DFT results

At the r2SCAN level, AlB2-type LuB2 shows a near-Fermi-level density of states (DOS, window half-width ≈ 0.2 eV) of 0.262 states/eV per atom and a mean Fermi velocity ⟨vF⟩ of 7.240 10⁵ m/s. At the LDA level, the (010) surface of TaWO4 (tantalum tungsten oxide) (space group Cmmm, #65) (3.6 Å film) shows a near-Fermi-level density of states (DOS, window half-width ≈ 0.2 eV) of 0.561 states/eV per atom. According to optB86b-vdW, a (100) film of TiSi (about 7 Å thick, with Zr for the outermost Ti) has a near-Fermi-level density of states (DOS, window half-width ≈ 0.2 eV) of 0.521 states/eV per atom. According to r2SCAN, the (100) surface of LaCu2Sn2 intermetallic (space group P4/nmm, #129) (6.8 Å film) (remark: doubtful) has a near-Fermi-level density of states (DOS, window half-width ≈ 0.2 eV) of 0.483 states/eV per atom. At the PBEsol level, the (110) surface of Ru2CoPtAl4 (space group P4/mmm) (4.2 Å film) shows a near-Fermi-level density of states (DOS, window half-width ≈ 0.2 eV) of 1.063 states/eV per atom, a spin polarisation in the vicinity of the Fermi level of -30.22 % and a maximum atom-resolved spin moment of 1.108 μ_B. According to PBEsol, Ba (space group Fm-3m) has a near-Fermi-level density of states (DOS, window half-width ≈ 0.2 eV) of 1.671 states/eV per atom and a mean Fermi velocity ⟨vF⟩ of 2.851 10⁵ m/s. At the PBE level, Si2CGe (space group P3m1, #156) shows a near-Fermi-level density of states (DOS, window half-width ≈ 0.2 eV) of 0.249 states/eV per atom and a mean Fermi velocity ⟨vF⟩ of 5.515 10⁵ m/s. According to WC, the (001) surface of rock-salt HfN (space group Fm-3m) (6.8 Å film) has a near-Fermi-level density of states (DOS, window half-width ≈ 0.2 eV) of 0.327 states/eV per atom. At the LDA level, the (100) surface of BaPtSi3 (space group I4mm) (8.8 Å film) (remark: doubtful) shows a near-Fermi-level density of states (DOS, window half-width ≈ 0.2 eV) of 0.376 states/eV per atom. According to PBE, the (11-20) surface of TaNbN2 (space group P-6m2) (4.4 Å film) has a near-Fermi-level density of states (DOS, window half-width ≈ 0.2 eV) of 0.736 states/eV per atom. According to PBE, NaCl-type CdTe has a near-Fermi-level density of states (DOS, window half-width ≈ 0.2 eV) of 0.441 states/eV per atom and a mean Fermi velocity ⟨vF⟩ of 5.405 10⁵ m/s. At the r²SCAN+SOC level, a sheet of WMoTe4 (space group Pmn21) (1 layer) shows a near-Fermi-level density of states (DOS, window half-width ≈ 0.2 eV) of 0.158 states/eV per atom. At the PBEsol level, the (110) surface of TiTaNbC3 (space group I4mm) (4.4 Å film) shows a near-Fermi-level density of states (DOS, window half-width ≈ 0.2 eV) of 0.404 states/eV per atom. According to PBE, NiAs-type BiPt(11-20) surface (4.4 Å film) (remark: doubtful) has a near-Fermi-level density of states (DOS, window half-width ≈ 0.2 eV) of 0.460 states/eV per atom. At the RPBE level, rock-salt NbC(001) surface (9.0 Å film) shows a near-Fermi-level density of states (DOS, window half-width ≈ 0.2 eV) of 0.389 states/eV per atom. According to r2SCAN, a (10-10) surface slab of PdAuSn2 intermetallic (about 15 Å thick, with Sb for the outermost Sn) (remark: doubtful) has a near-Fermi-level density of states (DOS, window half-width ≈ 0.2 eV) of 0.482 states/eV per atom. According to PBEsol, ordered NiGe0.5Si0.5(110) surface (space group Pmm2, #25) (11.4 Å film) has a near-Fermi-level density of states (DOS, window half-width ≈ 0.2 eV) of 0.259 states/eV per atom. At the PBE level, CrIrCoPb (space group F-43m) shows a near-Fermi-level density of states (DOS, window half-width ≈ 0.2 eV) of 0.706 states/eV per atom, a mean Fermi velocity ⟨vF⟩ of 2.119 10⁵ m/s, a spin polarisation in the vicinity of the Fermi level of 88.27 % and a maximum atom-resolved spin moment of 2.705 μ_B. According to r2SCAN, the (100) surface of CaPd2Si2 (calcium palladium silicide) (space group I4/mmm, #139) (4.2 Å film) (remark: doubtful) has a near-Fermi-level density of states (DOS, window half-width ≈ 0.2 eV) of 0.612 states/eV per atom. According to r2SCAN, a (110) film of FeRh (about 8 Å thick, with Ti for the outermost Fe) has a near-Fermi-level density of states (DOS, window half-width ≈ 0.2 eV) of 0.818 states/eV per atom, a spin polarisation in the vicinity of the Fermi level of -35.26 % and a maximum atom-resolved spin moment of 3.309 μ_B. At the LDA level, CaAg intermetallic (space group Cmcm, #63) shows a near-Fermi-level density of states (DOS, window half-width ≈ 0.2 eV) of 0.589 states/eV per atom and a mean Fermi velocity ⟨vF⟩ of 5.343 10⁵ m/s. According to PBE, a (0001) surface slab of La (about 9 Å thick) (remark: doubtful: the average over energy may be far from the value at the Fermi level itself, and can even change the other way) has a near-Fermi-level density of states (DOS, window half-width ≈ 0.2 eV) of 2.493 states/eV per atom. At the r²SCAN+rVV10 level, the (10-10) surface of hcp Cd (space group P63/mmc) (12.7 Å film) (remark: doubtful) shows a near-Fermi-level density of states (DOS, window half-width ≈ 0.2 eV) of 0.360 states/eV per atom. At the WC level, a sheet of ZrSeTe (space group P3m1) (3 layers) shows a near-Fermi-level density of states (DOS, window half-width ≈ 0.2 eV) of 0.257 states/eV per atom. According to PBE, the (11-20) surface of In2CuIrSn2 (space group R-3m) (9.0 Å film) (remark: doubtful) has a near-Fermi-level density of states (DOS, window half-width ≈ 0.2 eV) of 0.472 states/eV per atom. At the PBEsol level, the (11-20) surface of RuCoCu2 intermetallic (space group P3m1, #156) (3.9 Å film) shows a near-Fermi-level density of states (DOS, window half-width ≈ 0.2 eV) of 1.090 states/eV per atom, a spin polarisation in the vicinity of the Fermi level of -20.52 % and a maximum atom-resolved spin moment of 1.736 μ_B. At the PBE level, the (100) surface of TaWMo intermetallic (space group I4mm, #107) (9.5 Å film) shows a near-Fermi-level density of states (DOS, window half-width ≈ 0.2 eV) of 0.937 states/eV per atom. At the r2SCAN level, VSnSe4 (vanadium tin selenide) (space group P2/m, #10) shows a near-Fermi-level density of states (DOS, window half-width ≈ 0.2 eV) of 0.547 states/eV per atom, a spin polarisation in the vicinity of the Fermi level of 56.64 % and a maximum atom-resolved spin moment of 1.403 μ_B. At the r2SCAN level, tetragonal LaC2(110) surface (5.5 Å film) shows a near-Fermi-level density of states (DOS, window half-width ≈ 0.2 eV) of 0.278 states/eV per atom. According to rev-vdW-DF2, an atomically thin sheet of FeSe (iron selenide) (space group P4/nmm, #129) (4 layers) (remark: doubtful) has a near-Fermi-level density of states (DOS, window half-width ≈ 0.2 eV) of 0.746 states/eV per atom. According to BLYP, the (100) surface of HfTiN (space group Pmn21) (7.9 Å film) has a near-Fermi-level density of states (DOS, window half-width ≈ 0.2 eV) of 0.836 states/eV per atom. At the optB88-vdW level, a sheet of MoReS4 (space group Pmma) (2 layers) shows a near-Fermi-level density of states (DOS, window half-width ≈ 0.2 eV) of 0.565 states/eV per atom.